| Formula | Symmetry | Case | Functional | Remark | Result |
|---|---|---|---|---|---|
| Si | Fd-3m | interstitial Cl at the 90° Shockley partial, Burgers vector 1/6⟨112⟩, line along ⟨110⟩, glide plane (111), core structure: glide set, with the double-period reconstruction, one defect per 15.4 Å of line | r2SCAN | not checked against measurements | ε(+1/0) − E_VBM in the bulk 0.74 eV |
| cubic GaAs (gallium arsenide) | F-43m, no. 216 | Ga substituting for As at the core of the Ga-core 30° Shockley partial, Burgers vector 1/6⟨112⟩, line along ⟨110⟩, glide plane (111), core structure: glide set, with its core atoms paired along the line, one defect per 16.0 Å of line | r2SCAN | not checked against measurements | core-site defect level (0/-2) above bulk Ev 0.76 eV; ε(+1/0) − E_VBM in the bulk 0.05 eV; ε(0/-1) − E_VBM in the bulk 0.21 eV; ε(-1/-2) − E_VBM in the bulk 0.52 eV |
| SiC | P63mc | Al on Si's site at the Si core of the basal 90° Shockley partial, 4H polytype, Burgers vector 1/3⟨1-100⟩, line along ⟨11-20⟩, glide plane (0001), core structure: glide set, with the double-period reconstruction, one defect per 12.3 Å of line | r2SCAN | not checked against measurements | core-site defect level (+1/-1) above bulk Ev 0.84 eV |